[r2SCAN+rVV10] non-crystalline La2Si2O7, one N2 molecule, energetically preferred site in one glass model, centered 2.74 Å from the nearest atom of the unperturbed network, closest approach N–O at 2.70 Å (remark: not checked against measurements; a learned potential made the glass): solution energy (from the free gas, negative if bound) = -0.24 eV, zero-point correction to the solution energy = 0.05 eV
[optB88-vdW//rev-vdW-DF2] reaction Ru(chd)(CO)3* → Ru(chd)(CO)2* + CO* on Ru(10-15), chd: 1,3-cyclohexadiene (remark: the same calculation in rev-vdW-DF2 missed its lab check; the barrier may be far too high, as the path may not begin at the reactant's lowest pose; it probably has a faster way to split): activation barrier from the adsorbed reactant = 0.56 eV
[PBEsol on HSE06 geometries] HfSiO4 (I41/amd), Ti on Hf's site next to interstitial H, charge 0, spin 1/2, about C1 symmetry, nucleus: O with 1 H at 0.98 Å, 1 Si at 1.69 Å, 1 Ti at 2.28 Å and 1 Hf at 2.44 Å, 2.28 Å from the atom with the most spin: isotropic ¹⁷O hyperfine coupling a = 3.74 MHz, axial ¹⁷O hyperfine coupling b (A∥ = a + 2b) = -0.63 MHz, quadrupole coupling eQVzz/h of ¹⁷O = -5.47 MHz, net spin on the atom (in its Voronoi cell) = 0.007 electrons
[binary-encounter-Bethe (BEB) theory on G0W0 levels//ωB97X-D3(BJ)] gaseous Sb(OMe)2, name: dimethoxoantimony (remark: not checked against measurements): electron energy at the peak of the ionization cross section = 74 eV
[r2SCAN] wurtzite GaN with In on 16.7% of the cation sites, (0001) film at +3% biaxial strain, one quasi-random Ga40In8N48 cell, lowest unconstrained path found for polarization reversal in 48 formula units (remark: not checked against measurements): switching barrier = 96.0 meV per formula unit
[transition-state theory on r2SCAN+rVV10] amorphous Si2N2O, reaction Si-O + H2S → Si-SH + H-O of one molecule with one Si-O bond, at one 1.61 Å bond picked as typical, with the attacked Si bonded to 1 O and 3 N, and the leaving O to 2 Si at an angle of 163° to the bond (remark: not checked against measurements; a learned potential made the glass; other bonds change too; may be several orders of magnitude too high; the highest of 2 saddles; a higher saddle may lie on the way; no tunnelling or back reaction): log10 of the rate per bond in s⁻¹ (in equilibrium with the gas at 1 bar, 25 °C) = -56.9
[r2SCAN+rVV10] EtNH2 adsorbed on bare monoclinic ZrO2(-111), coverage 0.75 per nm², intact: shortest bond from adsorbate N to surface Zr = 2.38 Å, shortest hydrogen bond (N-H···O, from the adsorbate's H to the acceptor) = 1.93 Å, largest change in N-H bond length on adsorption = 0.021 Å, largest change in C-N bond length on adsorption = 0.013 Å
[r2SCAN with HSE06 band edges] zinc-blende GaP, substitutional Rh on the Ga site (remark: such peaks were too low in GaN): emission peak if radiative (hole capture at charge -1) = 1.12 eV
[r2SCAN+rVV10] monoclinic (P21/c) Hf0.5Zr0.5O2 with Y on 6.25% of cation sites and Cl on 3.12% of anion sites, stress-free, Hf15Zr15Y2O62Cl2 SQS supercell, one configuration (remark: not checked against measurements): Hill bulk modulus = 172 GPa, Hill shear modulus = 96 GPa
[rev-vdW-DF2] SiH2OCH(CH3)2 adsorbed on the Si/Ti-terminated Ti5Si3(0001) surface (remark: the program warned about an electronic state): longest Si-H bond length within the adsorbate = 1.57 Å
[r2SCAN on HSE06 geometries] alpha-Ge, H in an interstitial position neighboring Sn at a substitutional site, at the measured lattice, charge 0, spin 1/2, about C3v symmetry, nucleus: Ge with 3 Ge at 2.43 to 2.45 Å and 1 Sn at 2.60 Å, 2.6 Å from the atom with the most spin, mean of 3 alike (remark: this charge is never the stable one; sensitive to the k-mesh): net spin on the atom (in its Voronoi cell) = 0.031 electrons
[rev-vdW-DF2] MoI4(ads) → MoI3(ads) + I(ads) on Mo(110) at a CH3 precoverage of 7.1 nm⁻², cell cross-section 1.12 nm^2 (remark: the layer rearranges into a higher form than its reference, and a lower one may exist): Mo-I distance in the transition state (breaking bond) = 3.40 Å, magnitude of the transition state's imaginary frequency (rigid slab) = 16 cm-1, net Bader charge on the adsorbate in the transition state = -0.92 e, zero-point correction to the forward barrier = -0.01 eV
[r2SCAN] amorphous In-Ga-Zn-O (In:Ga:Zn = 2:1:3), O atom (bonded to 3 In at 2.08 to 2.14 Å), quenched sample no. 4, free of defects (remark: such values missed their lab check; a learned potential made the glass): quadrupole coupling C_Q of ¹⁷O = 5.34 MHz, field-gradient asymmetry η = 0.62
[rev-vdW-DF2] β-Si3N4(0001) functionalized with NH2 at 6.0/nm² and NH at 6.0/nm², band of the antisymmetric C-H stretch of CH3 bonded to C (12 modes per cell) at the reacting site after the step N-H* + Mo(NtBu)2(NMe2)2 → N-Mo(NtBu)2(NMe2)* + HNMe2, supercell cross-section 1.5 nm² (remark: such values missed their lab check in r2SCAN+rVV10; the product may have lower forms): harmonic wavenumber (intensity-weighted mean) = 3014 cm-1
[r2SCAN] fluorinated monoclinic HfO2(-111), with 18.3 F per nm², recoil ejection of HfF from the surface, kick 25° from the outward normal at a random open azimuth to the group HfF as a whole, which has 3 Hf-O and 4 Hf-F bonds to the surface and whose Hf lies 1.78 Å below the highest atom, 1.31 nm² cell at 0 K (remark: not checked against measurements): frozen-atom removal energy (to take neutral HfF far away with every atom frozen) = 20.27 eV
[r2SCAN] amorphous gallium zinc oxide with an atomic Ga:Zn ratio of 1:5, O atom (bonded to 1 Ga and 2 Zn; 3.63 Å from the defect) at an O vacancy holding one H (charge +1; as H on metal; the missing O was bonded to 1 Ga and 3 Zn; nearest metals Ga at 1.7 Å, Zn at 2.0 Å, Zn at 2.3 Å, Zn at 2.4 Å and Zn at 3.4 Å) (remark: not checked against measurements; a learned potential made the glass; without the cell's charged background, about 0.2 eV higher per unit of positive charge; with the core hole its sign may differ): initial-state O 1s binding-energy shift (relative to its element's mean in the defect-free film) = -0.08 eV, initial-state O 1s binding-energy shift (relative to the same atom without the defect) = 0.10 eV
[PBE0-D3(BJ)/SMD//B3LYP-D4] cleavage of the Sn–O bond by H3PO4 in water for the SnF3-OSn(OH)3 cluster model of SnO2, pathway with the entering group first bound to the metal, at 1 M etchant with 3 more explicit waters (remark: this method missed its lab check; no saddle was found, so a constrained structure stands in for it; includes the metal's uptake of water; the metal may hold too few waters; forms with a further bridge, which can be much lower, were left out): Gibbs energy of the first transition state relative to the separated reactants (Sn-O forms, 25 °C) = -107.8 kJ/mol, Gibbs energy of the second transition state relative to the separated reactants (Sn-O breaks, 25 °C) = -101.9 kJ/mol
[HISS] a regular As-As bond near the interface of Al2O3 on As-terminated In0.5Ga0.5As(001), 1.2 Å into the In0.5Ga0.5As from interface 1, the upper As-terminated (001) face of In0.5Ga0.5As against Al2O3, total charge 0, reaction: among the atoms of As-As + HCl, a step that breaks As-As and As-H and forms As-As and As-H (remark: one path at one site in one model; a more direct path may be much lower; not checked against measurements): energy of the transition state relative to the neutral site alone and HCl in the gas = 1.05 eV
[B2GP-PLYP-D3(BJ)//ωB97X-D3(BJ)] gas-phase dissociative ionization e⁻ + Te(OiPr)2 → Te(OiPr) + OiPr⁺ (rearranged) + 2 e⁻ (remark: not checked against measurements): thermochemical threshold energy at 0 K = 8.08 eV
[PBEsol] (001) MgO/ZnO superlattice in the rock-salt structure, 2 cation planes alternating with 2, at zero stress, P4/nmm space group, pseudo-cubic axes ordered a ≤ b (remark: the same calculation in r2SCAN+rVV10 missed its lab check): soft-mode frequency along a = 291 cm-1, soft-mode frequency along b = 291 cm-1, soft-mode frequency along c = 231 cm-1, soft-mode share of the ionic permittivity along a = 0.76, soft-mode share of the ionic permittivity along b = 0.76, soft-mode share of the ionic permittivity along c = 0.40
[r2SCAN on HSE06 geometries] α-quartz O2Si (P3_221), substitutional Ga on the Si site neighboring substitutional Ga on the Si site, charge -1, spin 1/2, about C1 symmetry, nucleus: Si with 4 O at 1.59 to 1.62 Å, 3.4 Å from the atom with the most spin (remark: the isotropic part lacks core polarization): isotropic ²⁹Si hyperfine coupling a = 0.98 MHz, axial ²⁹Si hyperfine coupling b (A∥ = a + 2b) = -0.34 MHz
[r2SCAN] O2Ti (I4_1/amd), anatase, [010] shear on (001) under otherwise stress-free conditions: strain energy (at 1.4% shear strain) = 0.4 meV/atom, strain energy (at 3.5% shear strain) = 2.2 meV/atom, strain energy (at 7% shear strain) = 8.7 meV/atom, strain energy (at 10.5% shear strain) = 18.8 meV/atom, strain energy (at 14% shear strain) = 31.3 meV/atom, strain energy (at 17.5% shear strain) = 44.8 meV/atom
[r2SCAN] amorphous Ga-Zn oxide (Ga:Zn = 1:2), Zn atom (bonded to 4 O; 3.98 Å from the defect) at an O vacancy (charge +2; the missing O was bonded to 1 Ga and 2 Zn; nearest metals Zn at 2.4 Å, Ga at 2.4 Å, Zn at 3.0 Å, Zn at 3.2 Å and Zn at 3.5 Å) (remark: such values missed their lab check; a learned potential made the glass): quadrupole coupling C_Q of ⁶⁷Zn = 27.9 MHz, field-gradient asymmetry η = 0.70
[PBEsol] Pd monomer at a close-packed step on Cu(100) (remark: the same calculation in r2SCAN+rVV10 missed its lab check on barriers): hopping barrier on the upper terrace = 0.760 eV, hopping barrier along the step's foot = 0.396 eV, barrier for descending the step by a hop, from its upper edge = 1.245 eV, Ehrlich-Schwoebel barrier by a hop (descent saddle less terrace saddle) = 0.471 eV, barrier for descending the step by exchange, from its upper edge = 0.662 eV, Ehrlich-Schwoebel barrier by exchange (descent saddle less terrace saddle) = -0.112 eV